DFT results

Calculations on La2Y2In2O (I4/mmm, No. 139) (on the lattice of La2Sc2In2O) with DFT-HSE06 (remark: doubtful: the average over energy may be far from the value at the Fermi level itself, and can even change the other way) yield an electronic DOS in a window of about ±0.2 eV centered on the Fermi energy of 0.421 states/eV per atom.

With DFT-HSE06, we obtain for Ag3TlGa2Se6 (C2/m, No. 12) a calculated E_g of 0.0 eV.

Calculations on alpha-CO (P213) (-1.2% uniaxial strain along [001]) with DD-RSH-CAM (remark: doubtful: the cells may differ in a second way, such as a distortion that only some of them made, so their differences needn't come from the stated change) yield a calculated smallest direct gap of 12.88 eV.

With r²SCAN+SOC, we obtain for GdOH (R-3m, No. 166) an electron effective mass of 0.71 mₑ.